{"compound": "L10 NiCu", "space_group": "P4/mmm", "method": "PBE", "remark": "without LO-TO splitting", "highest zone-center phonon frequency [cm-1]": 274}